Computed values

Compound, System, Functional, Remark, Result
Sn(NMe2)4 adsorbed on bare monoclinic HfO2(001), "coverage 0.95 per nm², intact", r2SCAN+rVV10, the clean slab may have lower forms, length of the shortest adsorbate-to-surface Sn-O bond 2.14 Å; length of the shortest adsorbate-to-surface N-Hf bond 2.19 Å; maximum adsorption-induced Sn–N bond length change 0.303 Å; maximum adsorption-induced C–N bond length change 0.040 Å; maximum adsorption-induced C–H bond length change -0.011 Å
Sn(NMe2)4 adsorbed on bare Cu2O(111), "coverage 0.81 per nm², intact", r2SCAN+rVV10, -, length of the shortest adsorbate-to-surface Sn-O bond 2.16 Å; length of the shortest adsorbate-to-surface N-Cu bond 1.91 Å; maximum adsorption-induced Sn–N bond length change 0.285 Å; maximum adsorption-induced C–N bond length change 0.031 Å